Compound  Symmetry  System  Theory  Result
tetraindium triselenide (In4Se3)  Pnnm, no. 58  temperature: 300, bands: hse06, carriers: holes, doping: 19  strained cells' stresses (r2SCAN+rVV10)  longitudinal elastic constant supplied to AMSET 58 GPa
(4 1 1) Ir8 Mn1 surface  I4/mmm, no. 139  -  r2SCAN  work function Φ 5.22 eV